{"compound": "CeLaTeI2", "space_group": "R3m", "method": "PBE+D3(BJ)", "volume [Å³/atom]": 36.4}
{"compound": "CdZnSSe", "space_group": "R3m", "system": "(11-20) surface, 4.0 Å film", "method": "PBEsol", "ionization energy [eV]": 5.94}
{"compound": "Pb5Sb", "space_group": "R32", "method": "PBEsol", "density of states within about 0.2 eV of the Fermi level [states/eV per atom]": 0.486}
{"compound": "NbW2Si6", "space_group": "Fmmm", "system": "(001) face, 20.5 Å thick film", "method": "PBEsol", "work function [eV]": 4.48}
{"compound": "Ga3AlP2As2", "space_group": "P3m1", "system": "neutral Ga vacancy (site 3 of 3), 32-atom cell, from the pure elements", "method": "PBE", "remark": "doubtful: it includes the strain energy of another functional's geometry", "defect formation energy [eV]": 3.42}
{"compound": "HfZr3Si4Se4", "space_group": "I4mm", "method": "PBEsol", "energy of mixing from ZrSiSe and HfSiSe in the P4/nmm structure [meV/atom]": 0.033}
{"compound": "Ag", "space_group": "Fm-3m", "method": "PBE+D3", "mean Fermi velocity [10⁵ m/s]": 14.39}
{"compound": "RbMnSb", "space_group": "P4/nmm", "system": "under -1.5% of biaxial strain in the (001) plane (on the ordered crystal's own axes)", "method": "PBEsol", "computed widest gap near the Fermi level [eV]": 0.563, "computed gap between filled and empty levels [eV]": 0.563}
{"compound": "HfSiO4", "space_group": "Cmmm", "system": "point defect P_O (next to 1 Si), P doping level: 12.5%", "method": "PBEsol", "lattice constant a [Å]": 7.478, "lattice constant b [Å]": 6.448, "lattice constant c [Å]": 2.999, "mean distance from the doped site to its nearest neighbour [Å]": 2.208, "change in volume per atom [%]": 18.74}
{"compound": "Ga4TeS3Se2", "space_group": "P1", "method": "PBE", "energy of formation [eV/atom]": -0.59}
{"compound": "LiTl2InF6", "space_group": "Fm-3m", "system": "point defect Sn_In, site fraction 1/4", "method": "PBE", "lattice constant a [Å]": 8.587, "mean distance from the doped site to its 6 nearest neighbours [Å]": 2.181, "change in volume per atom [%]": 0.964}
{"compound": "MoCrSi2", "space_group": "P21", "system": "(001) face, 9.4 Å thick film", "method": "PET-OMat-S (machine-learned potential)", "surface energy [J/m2]": 2.14}